Calculated properties

Q: What does r2SCAN ΔSCF give for F on O's site next to Sc on Zr's site in monoclinic ZrO2 (P21/c) (charge 0, on the O site with 3 Zr at 2.05 to 2.16 Å, atom: Sc with 6 O at 2.06 to 2.32 Å and 1 F at 2.18 Å, part of the defect) (remark: such values missed their lab check, which had only other elements)?
A: The core-level Sc 2p binding-energy shift (relative to Sc on Zr's site at charge -1) is 0.46 eV, the initial-state part of the Sc 2p shift (relative to Sc on Zr's site at charge -1) is 0.43 eV and the final-state (screening) part of the Sc 2p shift (relative to Sc on Zr's site at charge -1) is 0.03 eV.